| Crystal | Symmetry | Case | Theory | Remark | Theoretical widest gap in the density of states around E_F [eV] |
|---|---|---|---|---|---|
| BaHfS3 | Cmmm, #65 | niobium at the hafnium position, 1 in 6 | HSE06 hybrid DFT | doubtful | 0.752 |